- o-Hf0.5Zr0.5O2 (Pca2₁, polar), (001) thin film, in-plane biaxial strain +1%, one Hf16Zr16O64 quasirandom supercell, homogeneous ferroelectric switching with the path passing through the tetragonal polymorph: r2SCAN+rVV10 VTS per cation 34.07 Å3, theoretical band gap Eg (at the transition state) 4.92 eV
- polar orthorhombic (Pca21) HfO2 with Te on 12.5% of the cation sites, stress-free, one quasi-random Hf28Te4O64 cell: r2SCAN+rVV10 V per cation 33.78 Å3, average polar anion displacement relative to the fluorite structure 0.264 Å
- 12.5 cat.% Y-doped tetragonal (P42/nmc) HfO2 with charge-compensating vacancies on 3.12% of the oxygen sites and the dopants filling consecutive cation planes perpendicular to the c axis of the polar phase, fully relaxed Hf28Y4O62 supercell: r2SCAN+rVV10 (remark: the tetragonal cell is distorted, and is tetragonal only on average) V per cation 33.50 Å3
- lanthanum-doped Hf0.5Zr0.5O2 in the polar Pca2_1 phase, La on 6.25% of cation sites with compensating V_O on 1.56% of O sites, (111) thin film, in-plane biaxial strain -2%, one Hf15Zr15La2O63 quasirandom supercell, homogeneous ferroelectric switching with the path passing through the tetragonal polymorph: r2SCAN+rVV10 VTS per cation 33.77 Å3, theoretical band gap Eg (at the transition state) 3.96 eV
- AlN with the flat-layer hexagonal structure, held unbuckled, relaxed lattice, no epitaxial constraint: r2SCAN+rVV10 V per cation 19.37 Å3, unit-cell c/a ratio 1.256
- wurtzite Ga0.75Sc0.25N with Gd on 2.08% of the cation sites, stress-free, one quasi-random Ga35Sc12GdN48 cell, lowest unconstrained path found for polarization reversal in 48 formula units: r2SCAN+rVV10 (remark: 4f levels left out) VTS per cation 24.67 Å3, c/a ratio at the transition state 1.580, theoretical band gap Eg (at the transition state) 2.43 eV
- tetragonal-phase ZrO2 (P42/nmc) with substitutional nitrogen on 3.12% of the anion sublattice and 1.56% of oxygen sites left empty as compensating vacancies, epitaxially constrained to the polar phase's -2% biaxially strained (001) plane, in its own most stable orientation, Zr32O61N2 cell: r2SCAN+rVV10 V per cation 33.30 Å3, average in-plane normal stress, (σ1 + σ2)/2, tension positive -2.9 GPa
- layered hexagonal (held flat) AlN with B on 8.33% of the cation sites and Lu on 8.33% of the cation sites, stress-free, one quasi-random Al40B4Lu4N48 cell: r2SCAN+rVV10 V per cation 20.02 Å3, unit-cell c/a ratio 1.300
- ferroelectric Pca21-phase ZrO2 with uncompensated V_O (6.25% of O sites), zero stress, Zr32O60 supercell, homogeneous switching via Pbcm with O atoms crossing the cation planes: r2SCAN+rVV10 VTS per cation 32.28 Å3, theoretical band gap Eg (at the transition state) 1.75 eV
- Mg/O co-substituted wurtzite AlN (8.33% of cation sites Mg, 8.33% of anion sites O), no applied stress, one quasirandom Al44Mg4N44O4 supercell, single-domain homogeneous reversal by way of the h-BN-type structure: r2SCAN+rVV10 VTS per cation 19.81 Å3, c/a ratio at the transition state 1.301, theoretical band gap Eg (at the transition state) 3.70 eV
- polar orthorhombic (Pca21) ZrO2 with In on 12.5% of the cation sites and compensating vacancies on 3.12% of the O sites, stress-free, one quasi-random Zr28In4O62 cell, uniform polarization reversal with oxygen crossing the cation planes, through Pbcm: r2SCAN+rVV10 VTS per cation 33.61 Å3, theoretical band gap Eg (at the transition state) 3.71 eV
- wurtzite-type GaN with zinc substituted on 8.33% and silicon on 8.33% of the cation sites, fully relaxed Ga40Zn4Si4N48 supercell, one special quasi-random structure: r2SCAN+rVV10 V per cation 22.33 Å3, unit-cell c/a ratio 1.631, mean internal coordinate u 0.3766
- wurtzite AlN with Zn on 6.25% of the cation sites and Mo on 2.08% of the cation sites, stress-free, one quasi-random Al44Zn3MoN48 cell, lowest unconstrained path found for polarization reversal in 48 formula units: r2SCAN+rVV10 VTS per cation 21.46 Å3, c/a ratio at the transition state 1.614, theoretical band gap Eg (at the transition state) 1.37 eV
- Li-B co-doped h-BN-like ZnO (16.7% Li, 16.7% B of cation sites), constrained to be planar, fully relaxed Zn32Li8B8O48 supercell, one special quasi-random structure: r2SCAN+rVV10 V per cation 20.85 Å3, unit-cell c/a ratio 1.369
- monoclinic (P21/c) HfO2 with Al on 12.5% of the cation sites and compensating vacancies on 3.12% of the O sites, clamped to the polar phase's (001) plane at +2% biaxial strain, in its own lowest orientation, one quasi-random Hf28Al4O62 cell: r2SCAN+rVV10 V per cation 33.86 Å3, average in-plane normal stress, (σ1 + σ2)/2, tension positive 1.7 GPa
- wurtzite-structure GaN with 33.3% of its cation sites occupied by Sc, (0001) film, biaxial strain ε = -1%, one quasi-random cation arrangement in a Ga32Sc16N48 cell: r2SCAN+rVV10 V per cation 24.23 Å3, unit-cell c/a ratio 1.606, mean internal coordinate u 0.3818, average in-plane normal stress, (σ1 + σ2)/2, tension positive -3.1 GPa
- cerium-doped Hf0.5Zr0.5O2 in the polar Pca2_1 phase, Ce on 12.5% of cation sites, (111) film, biaxial strain ε = +2%, one quasi-random cation arrangement in a Hf14Zr14Ce4O64 cell: r2SCAN+rVV10 V per cation 35.31 Å3, average polar anion displacement relative to the fluorite structure 0.247 Å, average in-plane normal stress, (σ1 + σ2)/2, tension positive 6.5 GPa
- Mg/O co-substituted wurtzite AlN (4.17% of cation sites Mg, 4.17% of anion sites O), no applied stress, one quasirandom Al46Mg2N46O2 supercell, single-domain homogeneous reversal by way of the h-BN-type structure: r2SCAN+rVV10 VTS per cation 19.71 Å3, c/a ratio at the transition state 1.303, theoretical band gap Eg (at the transition state) 3.82 eV
- wurtzite Al0.67Sc0.33N with Ca on 4.17% of the cation sites and Si on 4.17% of the cation sites, stress-free, one quasi-random Al28Sc16Si2Ca2N48 cell, lowest unconstrained path found for polarization reversal in 48 formula units: r2SCAN+rVV10 VTS per cation 23.81 Å3, c/a ratio at the transition state 1.539, theoretical band gap Eg (at the transition state) 3.00 eV
- wurtzite AlN with Zn on 12.5% of the cation sites and Zr on 12.5% of the cation sites, stress-free, one quasi-random Al36Zn6Zr6N48 cell, lowest unconstrained path found for polarization reversal in 48 formula units: r2SCAN+rVV10 VTS per cation 22.48 Å3, c/a ratio at the transition state 1.563, theoretical band gap Eg (at the transition state) 1.91 eV
- antipolar orthorhombic (Pbca) ZrO2 with Si on 12.5% of the cation sites, with the dopants filling adjacent cation planes in turn, normal to the polar phase's c axis, fully relaxed Zr28Si4O64 supercell: r2SCAN+rVV10 V per cation 33.12 Å3
- Ce-substituted Pbca HfO2 (antipolar orthorhombic), Ce/(all cations) = 6.25%, coherent with the (001) plane of the polar phase at -2% biaxial strain, in its own most stable orientation, one SQS supercell (Hf30Ce2O64): r2SCAN+rVV10 V per cation 33.39 Å3, average in-plane normal stress, (σ1 + σ2)/2, tension positive 0.1 GPa
- polar orthorhombic (Pca21) Hf0.5Zr0.5O2 with Y on 3.12% of the cation sites, Ga on 3.12% of the cation sites and compensating vacancies on 1.56% of the O sites, stress-free, one quasi-random Hf15Zr15YGaO63 cell, uniform polarization reversal through the tetragonal structure: r2SCAN+rVV10 VTS per cation 33.62 Å3, theoretical band gap Eg (at the transition state) 4.18 eV
- wurtzite-structure Al0.75Sc0.25N with 16.7% of its cation sites occupied by Y, (0001) epitaxial film, biaxial strain of -1%, alloy modelled by one Al28Sc12Y8N48 SQS, spatially uniform P reversal passing through hexagonal BN-like layers: r2SCAN+rVV10 VTS per cation 22.45 Å3, c/a ratio at the transition state 1.419, theoretical band gap Eg (at the transition state) 1.72 eV
- t-HfO2 (space group P42/nmc) co-doped with 6.25% La and 6.25% Gd on cation sites plus 3.12% compensating V_O per O site, fully relaxed Hf28La2Gd2O62 supercell, one special quasi-random structure: r2SCAN+rVV10 (remark: the tetragonal cell is distorted, and is tetragonal only on average) V per cation 33.90 Å3
- vacancy-compensated Sc-doped ZrO2 in the antipolar Pbca structure, 6.25% Sc on cation sites, 1.56% V_O on O sites, coherent with the (001) plane of the polar phase at -1% biaxial strain, in its own most stable orientation, one SQS supercell (Zr30Sc2O63): r2SCAN+rVV10 V per cation 33.38 Å3, average in-plane normal stress, (σ1 + σ2)/2, tension positive -3.1 GPa
- antipolar orthorhombic (Pbca) Hf0.5Zr0.5O2 with Mg on 3.12% of the cation sites and compensating vacancies on 1.56% of the O sites, clamped to the polar phase's (001) plane at -3% biaxial strain, in its own lowest orientation, one quasi-random Zr16Hf15MgO63 cell: r2SCAN+rVV10 V per cation 32.81 Å3, average in-plane normal stress, (σ1 + σ2)/2, tension positive -4.3 GPa
- P21/c ZrO2 with 6.25% of the cations replaced by Gd, charge-balanced by O vacancies at 1.56% site concentration, coherent with the (001) plane of the polar phase at 0% biaxial strain, in its own most stable orientation, one SQS supercell (Zr30Gd2O63): r2SCAN+rVV10 V per cation 35.32 Å3, average in-plane normal stress, (σ1 + σ2)/2, tension positive -1.4 GPa
- tetragonal (P42/nmc) Hf0.5Zr0.5O2 with Si on 6.25% of the cation sites, clamped to the polar phase's (001) plane at -1% biaxial strain, in its own lowest orientation, one quasi-random Hf15Zr15Si2O64 cell: r2SCAN+rVV10 (remark: the tetragonal cell is distorted, and is tetragonal only on average) V per cation 33.01 Å3, average in-plane normal stress, (σ1 + σ2)/2, tension positive -3.4 GPa
- antipolar ZrO2 (orthorhombic, Pbca, No. 61) with site occupancies of 12.5% Al (cation) and 6.25% F (anion), fully relaxed Zr28Al4O60F4 supercell, one special quasi-random structure: r2SCAN+rVV10 V per cation 33.30 Å3
- iron-doped ZrO2 in the polar Pca2_1 phase, Fe on 18.8% of cation sites with compensating V_O on 4.69% of O sites, fully relaxed Zr26Fe6O61 supercell, one special quasi-random structure: r2SCAN+rVV10 V per cation 33.38 Å3, average polar anion displacement relative to the fluorite structure 0.246 Å, total spin magnetic moment per cell, from a ferromagnetic starting configuration 30 μ_B
- polar orthorhombic (Pca21) Hf0.5Zr0.5O2 with Gd on 3.12% of the cation sites and Ta on 3.12% of the cation sites, stress-free, one quasi-random Hf15Zr15GdTaO64 cell, uniform polarization reversal with the polar and spacer layers swapping roles: r2SCAN+rVV10 (remark: another path to the same state is lower; 4f levels left out) VTS per cation 35.92 Å3, theoretical band gap Eg (at the transition state) 4.63 eV